First-principles data

Formula & System & Method & Remark & Average distance between the defect Si and its 4 neighbouring As atoms in a supercell of 64 lattice sites sampled at a single k-point [angstrom] \\
\hline
zinc blende aluminum arsenide & Si–vacancy defect pair (Si_Al–V_Al), Cs-symmetric defect, net charge 0 & HSE06 at r²SCAN's lattice & the ground state's spin is unsure & 2.394 \\